DFT-r2SCAN predicts that an arsenic-site vacancy adjacent to interstitial hydrogen (V_As–Hᵢ) in aluminum arsenide (charge -1, Cs symmetry, local vibrational mode: the 5th highest of 5, mostly of atoms other than the defect's H, in a phonon gap) has a mode kinetic energy fraction on Al at 1.87 Å from the defect's H of 0.45, a fractional contribution to the mode kinetic energy from an As atom in the neighbourhood of the defect of 0.17 and a mode kinetic energy fraction on Al at 1.64 Å from the defect's H of 0.03.
r²SCAN on HSE06 geometries gives interstitial Ta in α-Al2O3 in R-3c (charge 0, spin 1/2, about C1 symmetry, nucleus: Al with 5 O at 1.79 to 2.05 Å, 2.31 Å from the atom with the most spin) a ²⁷Al quadrupolar coupling constant of -14.6 MHz and a spin density integrated over the atom's Voronoi cell of 0.008 electrons.
optB88-vdW//rev-vdW-DF2 predicts that the reaction Ru(acac)2(CO)2* → Ru(acac)(CO)2* + acac* on Al-terminated RuAl(100) (acac: acetylacetonate) (remark: this method puts whole depositions too far uphill) has a reaction energy with each species adsorbed separately of -1.50 eV.
harmonic transition-state theory on optB88-vdW//rev-vdW-DF2 predicts that the reaction Ir(C2H4)2(Cp)* → Ir(C2H4)2* + (Cp)* on Ir(211) precovered with 1.6 (Cp) per nm² (slab cell with a surface area of 1.82 nm²) (remark: the same calculation in rev-vdW-DF2 missed its lab check on clean surfaces' barriers; an adsorbate's ring lies on the surface, and has nearly left its metal; the barrier may be too high, as the path starts above the reactants' lowest state; the saddle has no imaginary mode on a rigid slab; may be too fast, as any rise to the separated fragments isn't counted) has a 200 °C forward rate constant, log10(k/s⁻¹) of 10.2, a 300 °C forward rate constant, log10(k/s⁻¹) of 10.7 and a 400 °C forward rate constant, log10(k/s⁻¹) of 11.1.
r²SCAN molecular dynamics predicts that one impact of a neutral 25 eV Ar atom on hydroxylated monoclinic HfO2(-111), with 2.3 terminal OH, 2.3 bridging OH and 2.3 H2O per nm² (normal incidence, impact parameter 1.16 Å to H (0.2 Å above the top) and 1.18 Å to O (0.3 Å below the top), slab at 0 K) (remark: the total energy wasn't well conserved; one trajectory, not a mean) has a highest single-atom oxygen recoil energy in the target of 6.09 eV, a highest single-atom hafnium recoil energy in the target of 1.92 eV and a highest single-atom hydrogen recoil energy in the target of 0.72 eV.
scalar-relativistic CCSD(T) predicts that the Fe + W system (two neutral atoms in free space) (energies in the center-of-mass system, collision at zero impact parameter, lowest state found) (remark: not checked against measurements; lacks spin-orbit coupling, which matters here; a point of its curve is missing; less sure, as one determinant describes the pair poorly) has a distance of closest approach r_0 at E = 3 eV of 1.561 Å.
PBEsol on r²SCAN geometries predicts that gallium at the molybdenum position (GaMo) in molybdenum phosphide in #187 (rich limits from the elemental reference phases or the onset of spontaneous vacancy formation, neglecting secondary compound phases) (remark: not checked against measurements) has a defect formation energy of dissolved Ga, Mo-rich chemical potentials, bulk Ga reference of 3.53 eV and a defect formation energy of dissolved Ga, P-rich chemical potentials, bulk Ga reference of 2.00 eV.
DFT-r2SCAN gives a Ga atom (bonded to 4 O; 3.44 Å from the defect) at interstitial H (charge -1; as a hydroxyl; nearest metals Ga at 2.4 Å, Zn at 2.5 Å, Zn at 2.5 Å, Ga at 2.6 Å and Ga at 2.7 Å) in amorphous Ga-Zn oxide (Ga:Zn = 5:1) (remark: such values missed their lab check; a learned potential made the glass; metals trap two of the electrons; includes a lasting rearrangement of the glass) a NQCC C_Q for Ga-71 of -13.5 MHz and a quadrupolar asymmetry of 0.47.
DFT-r2SCAN predicts that interstitial C near the Si₄O₅N₂/Si(001) interface (0.7 Å into the Si from interface 2, bonded to 1 H + 3 Si at charge +2, bonded to 3 Si at charge -2, Fermi level at the VBM of Si, against graphite) (remark: one site in one model; includes a wider rearrangement of the stack; its rebonding leaves an atom further out short of a bond; not converged with the cell's size; not checked against measurements) has a defect formation energy E_f for q = -2 of 4.22 eV.
PBEsol on HSE06 geometries gives a gallium-on-phosphorus antisite (GaP) in gallium phosphide (charge +1, spin 3/2, about Td symmetry, nucleus: Ga with 4 Ga at 2.54 to 2.56 Å, part of the defect and with the most spin) (remark: the ground state is unsure) a spin density integrated over the atom's Voronoi cell of 0.738 electrons.
ωB97M-V/SMD//B3LYP-D4 predicts that the aqueous oxidation of the Si-H bond of Si(SiH3)F2-H (a cluster model of silicon) by H2O2 with NH3 (3 further explicit waters, etchant at 1 mol/L, its parts already together, multistep oxidation) (remark: this method missed its lab check; probably too high, as this functional overestimates saddles with a long O-O bond) has a Gibbs free energy change from the separate reactants to transition state 2 (O–H bond formation, Si–H and O–O bond rupture, H transfer) at 25 °C of 55.9 kJ mol⁻¹.
r²SCAN+rVV10 predicts that the reaction P-O + H2S → P-SH + H-O of one molecule with one P-O bond in amorphous Si₂₈B₆P₄O₇₅ (BPSG, 3 B : 2 P : 14 Si) (encounter complex before reaction at one bond taken as typical, 1.57 Å long, attacked P 4-fold coordinated by O, leaving O attached to 1 P and 1 Si at 123° from the bond) (remark: the glass is a bond-switching model) has a leaving-group distance d(P–O_lg) at the attacked P of 1.57 Å, a P–S distance (attacked atom to the molecule's S) of 3.66 Å, an internuclear distance r from the transferred H to the S of the attacking molecule of 1.34 Å and an interatomic distance between the departing O and the migrating H of 4.30 Å.